| Compound | Case | Theory | Remark | Electric quadrupole interaction constant C_Q(⁶⁷Zn) [MHz] |
|---|---|---|---|---|
| non-crystalline InGaZnO₄ formed by cooling at 270 kelvin per picosecond | Zn atom (bonded to 4 O; 3.86 Å from the defect) at an O vacancy holding one H (charge -1; as H on metal; the missing O was bonded to 1 In, 1 Ga and 2 Zn; nearest metals Ga at 1.7 Å, Zn at 1.9 Å, In at 2.1 Å, Zn at 2.2 Å and Zn at 3.4 Å) | HSE06 on r2SCAN geometries | such values missed their lab check; a learned potential made the glass; metals trap two of the electrons, and in HSE06 such forms are almost never as stable as charge +1 | 26.0 |